| crystal | space group | case | method | computed bandgap [eV] |
|---|---|---|---|---|
| monoclinic InAlB$_{2}$N$_{4}$ | Pm | -0.75% uniaxial strain parallel to [001] | DFT-r2SCAN | 2.69 |